Simulation summary

When the (1 0 1) Sc₂Ni₃Ge₄ surface in Cmce is calculated with r²SCAN (remark: on (101), C next to Sc, H to Ni and Sc), the kinetic barrier to dissociation of surface-bound CH₄ with the r2SCAN meta-GGA is 1.15 eV, the r2SCAN CH₄(g) dissociative chemisorption barrier is 0.91 eV, the r2SCAN energy of CH₄ fragments coadsorbed on neighboring sites is 0.37 eV and the energy of the CH₄ dissociation transition state with the r2SCAN functional is 0.91 eV.
We ran r²SCAN on ErNiGeH in P-3m1 (remark: 4f moments left out) and found that its magnetization M is 0.00 μB/atom.
When the point defect Siᵢ in Hf₂GeN in P6₃/mmc is calculated with r²SCAN, the Si binding energy (one added atom) is -1.48 eV, the V(host + one Si atom) − V(host) is 12.1 Å3 and the Si-induced change in net cell magnetic moment (one atom added) is 0.00 Bohr magnetons.
We ran r²SCAN on the (0001) ZrAgZn surface in P6₃/mmc and found that its specific surface energy is 1.56 J/m2.
We ran r2SCAN+rVV10 on Ti₅Pd in P4/mmm and found that its B_0 is 127 GPa.
We ran r2SCAN+rVV10 on La2BiTe in I41/amd and found that its lowest antisite pair formation energy is 0.05 eV.
When the (1 1 0) SrGa₂Al₂ surface in I4/mmm is calculated with r²SCAN, the electron work function is 3.71 eV.
We ran r2SCAN+U on Ba7SrLa16Cu4Pt4O40 in C2/m and found that its crystallographic density D_x is 7.38 g/cm^3 and its energy above the convex hull of competing phases is 9 meV atom⁻¹.
We ran r2SCAN+rVV10 on Rb₃InAs₂ in Ibam and found that its mean atomic volume is 36.0 Å^3/atom.
When AgCuHgSnTe₄ in I-4 is calculated with the study of doping limits (r2SCAN+rVV10, against HSE06's band edges), the n-type doping limit below the conduction band minimum is -0.08 eV, the p-type pinning level E_pin − E_VBM is 0.02 eV and the lower of the two doping limits, each measured into the gap from its band edge is -0.08 eV.
We ran r2SCAN+rVV10 on Sr3Ga3N5 in P-1 and found that its magnetization M is 0.00 μB/atom.
When the (1 1 0) MgGeP₂ surface in I-42d is calculated with the study of adsorption in HSE06 (starting from r2SCAN's structures), the ΔE_ads(CO) at the HSE06 level is -0.44 eV.
When Na2SnTeO6 in P21/c is calculated with G0W0@r2SCAN (with r2SCAN's spin-orbit coupling added), the calculated direct bandgap E_g,dir (G0W0 with SOC) is 3.73 eV and the calculated ΔE_g (direct minus fundamental, SOC-corrected G0W0) is 0.00 eV.
When CsSmCdSe₃ in Cmcm is calculated with r2SCAN+rVV10, the electron density-of-states effective mass is 0.96 m0, the hole density-of-states effective mass is 1.28 m0, the closest approach in energy of the next band to the lowest conduction band in the vicinity of the CBM is 0.14 eV, the lightest principal electron mass is 0.30 m0, the electron effective mass in the heaviest direction is 1.05 m0 and the energy separation between the CBM and the opposite-spin conduction band edge is 0.00 eV.
When the (11-20) Fe₄Co₃ surface in R-3m is calculated with r²SCAN, the specific surface energy is 2.56 J/m2.
When GaS in R3m is calculated with the study of doping limits (r2SCAN+rVV10, against HSE06's band edges), the n-type doping limit below the conduction band minimum is -0.13 eV and the p-type pinning level E_pin − E_VBM is -0.63 eV.